DFT results

With PET-OMat-S (machine-learned potential), we obtain for ordered Ta₀.₅Nb₀.₅Pd₃ (P6̄m2) a S-wave velocity of the polycrystalline material of 2.598 km/s and a Debye temperature from elastic constants of 346.9 K.

With MACE-MPA-0 (machine-learned potential), we obtain for MgScPd5Pt (I212121) a S-wave velocity of the polycrystalline material of 2.186 km/s and a Debye temperature from elastic constants of 288.9 K.

With MACE-MPA-0 (machine-learned potential), we obtain for BaGa₅IrRh (C2/m) a S-wave velocity of the polycrystalline material of 1.850 km/s and a Debye temperature from elastic constants of 223.7 K.

Calculations on Ni2PdAu3Zn6 (I4mm) with SevenNet-0 (machine-learned potential) yield a S-wave velocity of the polycrystalline material of 1.069 km/s and a Debye temperature from elastic constants of 148.6 K.

With DFT (PBEsol), we obtain for C₃CaMg (Pmn2₁) a S-wave velocity of the polycrystalline material of 3.428 km/s and a Debye temperature from elastic constants of 471.3 K.

Calculations on La4SeS3 (Pm-3m) with PET-OMat-S (machine-learned potential) yield a S-wave velocity of the polycrystalline material of 2.277 km/s and a Debye temperature from elastic constants of 256.1 K.

With PET-OMat-S (machine-learned potential), we obtain for Al₅CdMn (Ama2) a S-wave velocity of the polycrystalline material of 3.208 km/s and a Debye temperature from elastic constants of 417.8 K.

With DFT (r2SCAN), we obtain for CsRb2TaS2Se2 (Fmm2) a S-wave velocity of the polycrystalline material of 1.349 km/s and a Debye temperature from elastic constants of 135.4 K.